DFT results

r2SCAN+rVV10 gives TlAsI4 (C2/c) an average Tl Bader charge of 0.62 e, an average As Bader charge of 0.66 e and an average I Bader charge of -0.32 e.
r2SCAN+rVV10 gives BiCe3Rb4Te8 (R-3m) an average Rb Bader charge of 0.78 e, an average Ce Bader charge of 1.72 e, an average Bi Bader charge of 0.92 e and an average Te Bader charge of -1.15 e.
r2SCAN+rVV10 gives Dy3Rb3TeS8 (R-3m) an average Rb Bader charge of 0.81 e, an average Dy Bader charge of 1.96 e, an average Te Bader charge of 1.29 e and an average S Bader charge of -1.20 e.
r2SCAN meta-GGA predicts that PdTi2HfN (P4/mmm) has an average Hf Bader charge of 1.63 e, an average Ti Bader charge of 1.37 e, an average Pd Bader charge of -2.28 e and an average N Bader charge of -2.08 e.
r2SCAN meta-GGA gives CuNiZr4 (Cmmm) an average Ni Bader charge of -1.42 e and an average Cu Bader charge of -1.22 e.
r2SCAN meta-GGA gives AuCaBa (P2_1/c) an average Ba Bader charge of 1.11 e, an average Ca Bader charge of 1.09 e and an average Au Bader charge of -2.20 e.
r2SCAN meta-GGA gives PtSiP (Pbca) an average Pt Bader charge of -1.00 e, an average Si Bader charge of 1.50 e and an average P Bader charge of -0.50 e.
r2SCAN+rVV10 predicts that Rb3Sb2Br9 (P21/c) has an average Rb Bader charge of 0.86 e, an average Sb Bader charge of 1.41 e and an average Br Bader charge of -0.60 e.
r2SCAN+rVV10 predicts that NiTe2Se2 (C2/m) has an average Ni Bader charge of 0.23 e, an average Te Bader charge of 0.29 e and an average Se Bader charge of -0.40 e.
r2SCAN+U+rVV10 predicts that Mn2TlCs3Br9 (P-3m1) has an average Cs Bader charge of 0.87 e, an average Tl Bader charge of 0.86 e, an average Mn Bader charge of 1.36 e and an average Br Bader charge of -0.69 e.
r2SCAN meta-GGA predicts that NbTi2P (Cmcm) has an average Ti Bader charge of 0.94 e, an average Nb Bader charge of 0.15 e and an average P Bader charge of -2.03 e.
r2SCAN meta-GGA predicts that NiAs-type TiAs (P6_3/mmc) has an average Ti Bader charge of 1.44 e and an average As Bader charge of -1.44 e.
r2SCAN meta-GGA predicts that Zr5MoRu4 (P4/mmm) has an average Zr Bader charge of 1.46 e, an average Mo Bader charge of -1.11 e and an average Ru Bader charge of -1.55 e.
r2SCAN+rVV10 predicts that C38H32O4Si4 (P-1) has an average H Bader charge of 0.05 e, an average Si Bader charge of 3.16 e, an average C Bader charge of -0.19 e and an average O Bader charge of -1.69 e.
r2SCAN meta-GGA predicts that CuRhMo (Imm2) has an average Mo Bader charge of 0.73 e, an average Rh Bader charge of -0.61 e and an average Cu Bader charge of -0.11 e.
r2SCAN+rVV10 gives BiLaLi (P6_3/mmc) an average Li Bader charge of 0.84 e, an average La Bader charge of 1.24 e and an average Bi Bader charge of -2.08 e.
r2SCAN meta-GGA gives GaRuMg (Amm2) an average Mg Bader charge of 1.57 e, an average Ru Bader charge of -1.33 e and an average Ga Bader charge of -0.24 e.
r2SCAN meta-GGA predicts that VTaSi4 (P2) has an average Ta Bader charge of 0.90 e, an average V Bader charge of 0.93 e and an average Si Bader charge of -0.46 e.
r2SCAN meta-GGA gives Hf6P2N (C2/m) an average Hf Bader charge of 1.00 e, an average P Bader charge of -2.03 e and an average N Bader charge of -1.96 e.
r2SCAN meta-GGA predicts that CaRhPtGa2 (P4/nmm) has an average Ca Bader charge of 1.46 e, an average Rh Bader charge of -0.84 e, an average Pt Bader charge of -1.48 e and an average Ga Bader charge of 0.43 e.
r2SCAN+rVV10 predicts that Co2NiSe6 (C2/m) has an average Ni Bader charge of 0.47 e, an average Co Bader charge of 0.54 e and an average Se Bader charge of -0.26 e.
r2SCAN meta-GGA predicts that RhPdO4 (P2_1/c) has an average Pd Bader charge of 1.56 e, an average Rh Bader charge of 1.72 e and an average O Bader charge of -0.82 e.
r2SCAN meta-GGA gives IrNiMg2 (P4/mmm) an average Mg Bader charge of 1.59 e, an average Ni Bader charge of -0.97 e and an average Ir Bader charge of -2.22 e.
r2SCAN meta-GGA predicts that Cu2Hf3Sc (P4mm) has an average Sc Bader charge of 1.27 e, an average Hf Bader charge of 0.50 e and an average Cu Bader charge of -1.25 e.
r2SCAN meta-GGA gives YMgCuZn (F-43m) an average Y Bader charge of 1.49 e, an average Mg Bader charge of 1.50 e, an average Cu Bader charge of -1.53 e and an average Zn Bader charge of -1.46 e.
r2SCAN meta-GGA predicts that PtCuSbSe3 (P2_12_12_1) has an average Cu Bader charge of 0.43 e, an average Pt Bader charge of -0.06 e, an average Sb Bader charge of 0.94 e and an average Se Bader charge of -0.43 e.
r2SCAN+rVV10 predicts that SrAlSb2 (C2/c) has an average Sr Bader charge of 1.43 e, an average Al Bader charge of 1.70 e and an average Sb Bader charge of -1.56 e.
r2SCAN meta-GGA gives MnPrSi (P4/nmm) an average Pr Bader charge of 1.21 e, an average Mn Bader charge of 0.37 e and an average Si Bader charge of -1.57 e.
r2SCAN+U predicts that V2CrO6 (P4_2/mnm) has an average Cr Bader charge of 1.95 e, an average V Bader charge of 2.31 e and an average O Bader charge of -1.10 e.
r2SCAN meta-GGA predicts that Ca2InAl (Fm-3m) has an average Ca Bader charge of 1.29 e, an average In Bader charge of -1.34 e and an average Al Bader charge of -1.24 e.
r2SCAN meta-GGA gives Na8CmSi6O18 (R-3m) an average Na Bader charge of 0.89 e, a mean net atomic charge of curium from Bader analysis of 2.43 e, an average Si Bader charge of 3.32 e and an average O Bader charge of -1.64 e.
r2SCAN meta-GGA predicts that Al4Au4Mg5 (I4/m) has an average Mg Bader charge of 1.56 e, an average Au Bader charge of -3.09 e and an average Al Bader charge of 1.13 e.